Formula; Space group; Case; Method; Remark; Result; experimental value
Sn4Ge3 (0 0 1); C2/m, monoclinic; 12.1 Å slab; SCAN; -; density of states within about 0.2 eV of the Fermi level 0.408 states/eV per atom; -
GaBAs2; R3m, rhombohedral; tin substitutional on gallium (SnGa), on 1 of 7 sublattice sites; GGA-PBEsol; -; "lattice constant a 3.706 Å; lattice constant c 18.66 Å; mean distance from the doped site to its 4 nearest neighbours 2.535 Å; change in volume per atom 1.791 %"; -
Hf6CN5; P-3m1, trigonal; -; GGA-PBE; -; "lattice constant a 3.226 Å; lattice constant c 15.73 Å"; -
BaTaS3; P63/mmc; (10-10) surface, 11.8 Å film; GGA-PBEsol; doubtful; density of states within about 0.2 eV of the Fermi level 0.296 states/eV per atom; -
baddeleyite-type hafnium dioxide (0 1 0); -; 10.4 Å slab; SevenNet-0 (machine-learned potential); -; surface energy 2.3 J/m²; -
aluminium; -; -; MS2; -; "density of states within about 0.2 eV of the Fermi level 0.384 states/eV per atom; mean Fermi velocity 15.12 10⁵ m/s"; -
MgPb (1 0 0); Pmma, orthorhombic; 13.3 Å slab; LDA; -; work function 3.7 eV; -
MgNb2O5 (0 0 1); Cmcm, orthorhombic; 4.9 Å slab; GGA-PBE; -; ionization potential 5.2 eV; -
lithium metatitanate (0 1 0); Immm, orthorhombic; 7.9 Å slab; PBEsol+U; doubtful: it includes the strain energy of another functional's geometry; surface energy 0.7 J/m²; -
ordered Ta0.5Nb0.5N; Amm2, orthorhombic; -; GGA-PBE; -; "lattice constant a 2.951 Å; lattice constant b 5.777 Å; lattice constant c 10.23 Å; density 11.49 g/cm³; mean distance to the nearest neighbour 2.232 Å; shortest distance between two atoms 2.230 Å"; -
MgSn (1 0 0); Pmmn, orthorhombic; 10.6 Å slab; LDA; -; density of states within about 0.2 eV of the Fermi level 0.441 states/eV per atom; -
ordered Hf0.5Zr0.5Se2; -; sheet; HSE; -; calculated band gap 1.1 eV; -
ScBAs2; Cm, monoclinic; neutral interstitial oxygen atom (O_i), supercell of 36 atoms; GGA-PBEsol; -; density of states within about 0.4 eV of the Fermi level 0.254 states/eV per atom; -
ordered Na2Si0.5Ge0.5S3; Cm, monoclinic; -; r²SCAN; doubtful: it includes the strain energy of another functional's geometry; formation energy -1.1 eV per atom; -
Be2Cd2HgTe5; R3m, rhombohedral; -; PBE+D3(BJ); -; mean electron effective mass 0.10 electron masses; -
Co2NiSi6 (11-20); P-3m1, trigonal; 7.5 Å slab; GGA-PBEsol; -; work function 5.1 eV; -
ordered Ni6Al0.5Ga0.5Si; I4/mmm, tetragonal; -; PET-OMat-S (machine-learned potential); -; "shear modulus (Hill average) 91.53 GPa; Young's modulus (Hill average) 238.7 GPa; highest zone-centre vibration of the computed cell 328.9 cm⁻¹; energy of mixing from Ni6GaSi and Ni6AlSi in the P4/mmm structure 0.811 meV/atom; Poisson's ratio (Hill average) 0.304; longitudinal speed of sound in a polycrystal 6.338 km/s"; -
RuIr (1 0 0); C2/m, monoclinic; 4.4 Å slab; revPBE; -; density of states within about 0.2 eV of the Fermi level 1.498 states/eV per atom; -
Ga4NAs3; Cm, monoclinic; -; rSCAN; -; density of states within about 0.4 eV of the Fermi level 0.051 states/eV per atom; -
β-gallia (0 0 1); -; 11.3 Å slab; r2SCAN+D3(BJ); -; electron affinity 5.3 eV; Ga2O3 (C2/m): electron affinity 4 eV
CuPt-ordered InP0.5As0.5 (11-20); R3m, rhombohedral; 4.2 Å slab; HSE; -; calculated smallest direct gap 2.420 eV; -
In4ScAlAs5N; P3m1; -; PET-MAD-S 1.6 (machine-learned potential); -; formation energy -0.4 eV per atom; -
gallium(II) selenide; -; arsenic substitutional on selenium (AsSe) in a sheet, dopant: As, 5.56%; GGA-PBE; -; "height between the outermost atoms 4.851 Å; mean distance from the doped site to its 3 nearest neighbours 2.444 Å; change in area per atom 0.998 %"; -
rutile-type cobalt difluoride (0 0 1); -; 6.4 Å slab; GGA-PBEsol; -; surface energy 0.7 J/m²; -